DFT results

Task: estimate the r2SCAN+rVV10 result for a Ga₂Os₅Si₆(105) slab (I4₁22) (remark: perhaps lowered by a distortion).
Answer: γ_surf 2.23 J/m2

Q: What does r2SCAN give for a BaN₆Zr₄(100) slab (P2/c)?
A: The γ_surf is 0.73 J/m2.